wurtzite-type Al0.67Sc0.33N containing O at 12.5% of anion sites and charge-balancing cation vacancies at 4.17% of cation sites, zero external stress, random alloy modelled by one Al30Sc16N42O6 SQS / PBEsol (remark: not checked against measurements) / lattice parameter a: 3.278 angstrom / lattice constant c: 4.941 angstrom
gas-phase reaction Fe(OAc)3 → Fe(OAc)2 + OAc / PBE0-D3(BJ) (remark: not checked against measurements) / enthalpy of bond dissociation at 298 K: 267.9 kJ/mol / ΔS_rxn at 298 K and 1 bar: 186 J/(mol K)
the gas-phase dissociation PdBr⁺ → Pd⁺ + Br / ωB97M-V//ωB97X-D3(BJ) (remark: not checked against measurements; includes a large, rough spin-orbit shift) / dissociation energy (T = 0 K): 1.29 eV
sapphire (Al2O3), nearest-neighbor H_i–Si_Al pair, charge -1, spin 1/2, about C3 symmetry, nucleus: Al with 6 O at 1.84 to 1.98 Å, 3.2 Å from the atom with the most spin, mean of 3 alike / r2SCAN on HSE06 geometries (remark: the isotropic part lacks core polarization) / a_iso(²⁷Al): 8.60 MHz / ²⁷Al anisotropic hyperfine constant b (A∥ = a + 2b): 0.83 MHz
Ru-Al compound RuAl (Pm-3m, #221), substrate-free layer, 0.63 nm thick, parallel to the (110) plane, 3 layers of atoms, upper face decorated with ordered chlorine adatoms (7.9 nm⁻²), J ∥ [001], T = 300 K / RPBE on rescaled r2SCAN geometries (remark: not checked against measurements; functionals differ widely on its moments; the adsorbed atoms are so close that they probably repel and overlap) / ballistic-limit G/W (chemical potential shift Δμ = -0.2 eV): 9.66 G₀/nm / ballistic-limit G/W (chemical potential shift Δμ = -0.1 eV): 7.84 G₀/nm / ballistic-limit G/W (chemical potential shift Δμ = +0.1 eV): 6.57 G₀/nm / ballistic-limit G/W (chemical potential shift Δμ = +0.2 eV): 5.65 G₀/nm
pristine W(110), ordered monolayer of the thiol C12H10S (R-SH → RS* + ½ H2, R = biphenyl-4-yl), coverage 3.54 molecules nm⁻², 1 per surface cell / optB88-vdW on rev-vdW-DF2 geometries (remark: not checked against measurements; noisy by about 0.05 eV) / φ (uncoated substrate): 5.05 eV
Si surface vacancy on MnP-structured PdSi(011) with Si termination, bulk-terminated, minimum-surface-energy termination / PBEsol (remark: the same calculation in r2SCAN missed its lab check on pure metals' adatoms; this ideal face wouldn't be stable in equilibrium) / migration barrier across [100]: 1.37 eV / activation energy for diffusion perpendicular to [100] (formation + migration), stoichiometric crystal at 300 °C: 1.67 eV
H at the Σ3(111)[1-10] coherent twin boundary in fcc Cu, solute in interstitial positions, 1.51 per nm² of boundary area / r2SCAN (remark: the solute's site lies off the boundary plane) / closest H-Cu approach: 1.82 angstrom / QTAIM (Bader) atomic charge of the H solute: -0.28 e / grain boundary expansion relative to the clean boundary, measured along the boundary normal: 0.02 angstrom
gas-phase reaction HN(CH3)2 → CH3NH + CH3 / a collision-limit estimate on r2SCAN-D4//PBE0-D3(BJ) with Lindemann falloff (remark: not checked against measurements) / upper bound on the rate constant as log10(k/s⁻¹), 300 °C, 100 Pa N2: -9.6
F solutes at the symmetric Σ11 (113)[1-10] tilt boundary in fcc Ir, Ir-site substitution, solute areal density 2.72 nm⁻² / r2SCAN + Landauer transport (remark: this method missed its lab check on pure metals' clean boundaries) / solute-induced increase in specific grain boundary resistance: 0.19 fΩ m² / Sharvin-corrected specific resistance: 0.476 fΩ m² / R̄: 49.2 % / areal Landauer conductance: 1.034 ×10¹⁵ S/m²
amorphous phase of In-Ga-Zn-O with 10:1:1 cation stoichiometry, In atom (neighbours O at 2.08, 2.09, 2.09, 2.16 and 2.23 Å; nearest metal In at 3.14 Å), melt-quench model no. 4, without defects / r2SCAN (remark: not checked against measurements; a learned potential made the glass) / initial-state In 1s core-level binding energy shift relative to the In average in the defect-free film: -0.11 eV
gas-phase ion-pair formation e⁻ + GeMe(CF3) → Ge(CF3)⁺ (rearranged) + CH3⁻ + e⁻ / CCSD(T)//ωB97X-D3(BJ) (remark: not checked against measurements) / thermodynamic threshold energy at 0 K: 10.07 eV
clean TiN(100) slab, N atom (in C9H24HfN3; bonded to 2 C and Hf, and to Ti of the surface; one of 2 alike) of the adsorbed product of the step Hf(NEtMe)4 → Hf(NEtMe)3* + NEtMe*, adsorption density 0.86 nm⁻² / r2SCAN ΔSCF on r2SCAN+rVV10 geometries (remark: not checked against measurements; the product may have lower forms; the hole is probably overscreened in this small cell) / core-level N 1s binding-energy shift (relative to N bonded to 2 C and Hf in gaseous Hf(NEtMe)4, after adding the adsorbate-free surface's work function): -0.68 eV / final-state (screening) part of the N 1s shift (relative to N bonded to 2 C and Hf in gaseous Hf(NEtMe)4, after adding the adsorbate-free surface's work function): -1.84 eV
gas-phase DEA pathway from Mo(NH2)3 to the fragment anion NH2⁻ and its neutral counterpart Mo(NH2)2 / r2SCAN-D4//ωB97X-D3(BJ) (remark: not checked against measurements) / thermodynamic threshold energy at 0 K: 2.92 eV
amorphous SiO2 with an OH coverage of 4.1 nm⁻², etch step (*O)3SiF + HF(g) → (*O)2SiF2 + *OH (HF breaking the Si-O back bond), 1.45 nm² cell, Si site starting with one 1.59 Å bond to F and 1.60, 1.63 and 1.63 Å bonds to O / HSE06-D3(BJ)//r2SCAN+rVV10 (remark: r2SCAN+rVV10 missed its lab check on barriers; one patch of a glass that a learned potential made; one site of one small amorphous model; the reference surface relaxed to a lower form; the surface is metastable, as it has a lower form) / activation energy from the adsorbed state: 1.29 eV / TS energy relative to separated reactants: 0.73 eV / reverse activation barrier, E_a,rev: 1.73 eV
SiH3Br_ads → SiH2Br_ads + H_ads on silicon-terminated tetragonal WSi2(112) / r2SCAN+rVV10//rev-vdW-DF2 (remark: the same calculation in rev-vdW-DF2 missed its lab check) / barrier height from the adsorbed reactant to the transition state: 0.40 eV / E_TS relative to the gas-phase reactant: -0.02 eV